Computed values

Formula & Symmetry & Case & Method & Remark & Result \\
\hline
non-crystalline In-Ga oxide of metal composition In:Ga = 2:1 & - & O atom (neighbours In at 2.19 Å (which has 6 O), In at 2.20 Å (5 O), In at 2.25 Å (6 O), In at 2.30 Å (6 O); 2.02 Å from the defect) at an O vacancy (charge +2; the missing O was bonded to 2 In and 2 Ga; nearest metals Ga at 2.3 Å, Ga at 2.3 Å, In at 2.4 Å, In at 2.4 Å and In at 3.6 Å), broadened by 1 eV, energy scale aligned to the experimental peak of ZnO & r2SCAN with half a core hole & such values missed their lab check; a learned potential made the glass & onset of the O K-edge absorption (where the cross-section reaches 0.25 Mb) 531.21 eV; centroid of the O K-edge absorption (over 528 to 548 eV) 537.95 eV; peak energy of the O K-edge absorption (1st of 2 peaks) 533.3 eV; peak energy of the O K-edge absorption (2nd of 2 peaks) 537.9 eV \\
amorphous Ga2O3 & - & O atom (neighbours Ga at 1.84 Å (which has 4 O), Ga at 1.92 Å (4 O), Ga at 1.95 Å (4 O)), defect-free, quenched sample 7, rearranged to a lower form, 1 eV broadening, energy scale calibrated to ZnO's measured peak & r2SCAN with half a core hole & not checked against measurements; a learned potential made the glass & peak cross-section of the O K-edge absorption (1st of 3 peaks) 1.55 Mb; peak cross-section of the O K-edge absorption (2nd of 3 peaks) 0.62 Mb; peak cross-section of the O K-edge absorption (3rd of 3 peaks) 0.55 Mb \\
inverse spinel Zn2SnO4 & P4122 & interstitial Cu atom (Cu(i)) & r2SCAN with HSE06 band edges & a lower state may be missing; less sure for a partly filled d or f shell; the host's gap may be too narrow & transition level above valence band (+2/+1) 1.76 eV; transition level below conduction band (+2/+1) 1.51 eV \\
adsorbed N atom on Ti5Si3(0001) with mixed Si–Ti termination & - & adsorbate density 10.4 N nm⁻² (5/cell), lowest-energy position of the weakest-bound atom, remaining adsorbates on the surface & rev-vdW-DF2 & metastable, as a structure with one of the layer's atoms under the surface lies lower & height of N above the clean surface's top atoms 0.99 Å; distance from N to the nearest Si 1.70 Å; distance from N to the nearest Ti 1.85 Å; distance from N to the nearest other N of the layer 2.59 Å; Bader charge of N -1.66 e \\
2H-MoSe2 & P63/mmc & Au on Mo's site & r2SCAN+rVV10 with HSE06 band edges & - & zero phonon line (hole capture at charge -1) 0.73 eV; relaxation energy (hole capture at charge -1) 0.07 eV; emission width at 300 K (hole capture at charge -1) 0.14 eV \\
non-crystalline In-Zn oxide of metal composition In:Zn = 1:2 & - & O atom (bonded to 1 In and 4 Zn; 3.13 Å from the defect) at an O vacancy (charge 0; the missing O was bonded to 2 In and 2 Zn; nearest metals Zn at 1.7 Å, In at 2.1 Å, In at 2.1 Å, Zn at 2.7 Å and Zn at 3.3 Å) & HSE06 on r2SCAN geometries & such values missed their lab check; a learned potential made the glass; it may ionize in a larger cell; the sign means little, as η is near 1 & quadrupole coupling C_Q of ¹⁷O -1.73 MHz \\
Si dangling bond (backed by two Si and one O) with Al in place of the Si near the interface of HfO2/SiO2 on Si(001) & - & 0.5 Å from the bottom SiO2/Si(001) interface (interface 4), on the Si side & HSE06 hybrid DFT & one site in one model & net spin moment (charge state 0) 0.00 μB; length of the Al atom's shortest bond, to O (charge state 0) 1.689 Å; intrinsic atomic orbital (IAO) charge of the Al atom (charge state 0) 0.74 e \\
single quintuple layer of Al2SSe2 in the α-In2Se3 type with Se-Al-S-Al-Se atomic sheets from the bottom & - & relaxed from a polar start, tetrahedral metal below and octahedral metal above & PBEsol with spin-orbit coupling & not checked against measurements & valence band maximum relative to the vacuum above (at Γ) -6.312 eV; conduction band minimum relative to the vacuum above (at M) -4.891 eV \\
polar orthorhombic (Pca21) Hf0.5Zr0.5O2 with uncompensated vacancies on 3.12% of the O sites & - & (001) film at -2% biaxial strain, one quasi-random Hf16Zr16O62 cell & r2SCAN+rVV10 & - & volume per cation site 32.49 Å³; mean polar displacement of the anions from their fluorite sites 0.316 Å; mean in-plane stress (positive if tensile) -9.9 GPa \\
Ag & Fm-3m & substitutional In on the Ag site at the 1/2⟨110⟩ edge dislocation, dislocation with b = 1/2⟨110⟩ lying along ⟨112⟩ in the (111) slip plane, defect–image distance 9.9 Å along the line & r2SCAN on PBEsol geometries & this method missed its lab check & binding energy to the dislocation (positive if they attract) 0.12 eV \\
the reaction MoOCl4* → MoCl4* + O* on Si-terminated tetragonal MoSi2(112) precovered with 3.2 N(CH3)2 per nm² & - & 1.24 nm² cell & RPBE//rev-vdW-DF2 & only an estimate, as no saddle converged; the clean surface's value is doubtful & energy of the transition state less that on the clean surface, both relative to the gas 1.10 eV \\
the gas-phase dissociation CoCp(CO)(NCMe) → Co(CO)(NCMe) + Cp & - & NCMe: acetonitrile & B2GP-PLYP-D3(BJ)//ωB97X-D3(BJ) & not checked against measurements; a ground state's spin is unsure; spin-contaminated & bond dissociation energy at 0 K 2.92 eV \\